formula, system, theory, remark, "lg D_defect (D in cm²/s, 300 °C, ⊥ [11-1])"
W_ad on the Si-terminated (112) surface of WSi2 (C11b), surface atoms displaced to the lowest-energy structure found in the as-cut cell, PBEsol + transition-state theory with r2SCAN vibrations, the same calculation in r2SCAN missed its lab check on pure metals' adatoms; its lowest form is W on Si's site plus Si adatom; a lower path may exist; may depend on the cell's size; this form of the face wouldn't be stable in equilibrium, -13.1